Q: What does PET-MAD-S 1.6 (machine-learned potential) give for ordered Hf0.5Zr0.5B in P4/mmm?
A: The formation energy is -0.47 eV per atom.

Task: estimate the rev-vdW-DF2 result for WSn2S3Se3 in P3m1.
Answer: formation energy -0.35 eV per atom

Task: estimate the DFT (PBEsol) result for CsYSn2O6 in I-42m.
Answer: formation energy -2.05 eV per atom

Q: What does r2SCAN meta-GGA give for C2Si3 in C2/m?
A: The formation energy is 0.32 eV per atom.

Q: What does rVV10 give for YScAl2N4 in R-3m (remark: doubtful: it includes the strain energy of another functional's geometry)?
A: The formation energy is -1.44 eV per atom.

Q: What does r2SCAN+rVV10 give for aluminum orthotantalate in I4_1md (remark: doubtful: it includes the strain energy of another functional's geometry)?
A: The formation energy is -3.26 eV per atom.

Task: estimate the DFT-LDA result for ordered In0.5Ga0.5O in P-6m2 (remark: doubtful: it includes the strain energy of another functional's geometry).
Answer: formation energy -1.44 eV per atom

Q: What does rev-vdW-DF2 give for TaMoS4 in P-6m2?
A: The formation energy is -1.10 eV per atom.

Q: What does PET-OMAD-S (machine-learned potential) give for ordered Ti0.75Zr0.25Si in Pmmm?
A: The formation energy is -0.60 eV per atom.

Q: What does r2SCAN meta-GGA give for InScAlN3 in P3m1?
A: The formation energy is -1.10 eV per atom.

Task: estimate the SCAN result for SnCuO2 in P4mm (remark: doubtful: it includes the strain energy of another functional's geometry).
Answer: formation energy -0.92 eV per atom

Q: What does r2SCAN meta-GGA give for NbSi7C8 in Cm?
A: The formation energy is -0.19 eV per atom.

Task: estimate the DFT (PBE) result for TiHf2NbO8 in Cmm2 (remark: doubtful: it includes the strain energy of another functional's geometry).
Answer: formation energy -3.16 eV per atom

Q: What does PET-MAD-S 1.6+D3(BJ) (machine-learned potential) give for In4TeSe2S in P3m1?
A: The formation energy is -0.62 eV per atom.

Task: estimate the DFT (PBE) result for Sc2PbHfO6 in Pmn2_1.
Answer: formation energy -2.99 eV per atom

Q: What does r2SCAN meta-GGA give for ordered Ba0.75Sr0.25 in P6_3/mmc (remark: doubtful: it includes the strain energy of another functional's geometry)?
A: The formation energy is 0.05 eV per atom.

Q: What does r2SCAN+rVV10 give for TiSnTe4 in P3m1?
A: The formation energy is -0.45 eV per atom.

Task: estimate the RPBE+D3 result for tin(IV) oxide in C222_1.
Answer: formation energy -1.21 eV per atom
Experiment gives SnO2 (rutile, P42/mnm) a formation enthalpy of -2.006 eV/atom.

Q: What does r2SCAN meta-GGA give for ZnIn2GeO6 in P-6m2?
A: The formation energy is -1.67 eV per atom.

Task: estimate the vdW-DF-C09 result for ordered SnSe1.25S0.75 in Cm (Cm ordered phase, 58% dissimilar pairs) (remark: doubtful: it includes the strain energy of another functional's geometry).
Answer: formation energy -0.47 eV per atom

Task: estimate the PBE+U result for Cr2RhP2O10 in P2_1/c.
Answer: formation energy -2.27 eV per atom

Q: What does DFT-LDA give for GaB5N4P2 in Cm (remark: doubtful: it includes the strain energy of another functional's geometry)?
A: The formation energy is -0.48 eV per atom.

Task: estimate the WC result for ordered Mg0.625Cd0.375Te in P222.
Answer: formation energy -0.61 eV per atom

Q: What does PET-OMat-S (machine-learned potential) give for CoPdGeSi in Pmm2?
A: The formation energy is -0.29 eV per atom.